Simulation summary

We ran AMSET (on HSE06's bands) on Al$_{4}$Bi$_{2}$InSb$_{3}$ [C2, #5] and found that its mobility of electrons in the photodiode is 1104.8 cm²/(V s) and its mobility of holes in the photodiode is 471.1 cm²/(V s).

When Hf$_{3}$N$_{2}$O$_{3}$ [Cmcm, #63] (wavelength: 248, thickness: 2000, diameter: 50, bias: 3, gap: HSE06, bands: semilocal) is calculated with AMSET (on r²SCAN's bands), the mobility of electrons in the photodiode is 40.7 cm²/(V s) and the mobility of holes in the photodiode is 41.7 cm²/(V s).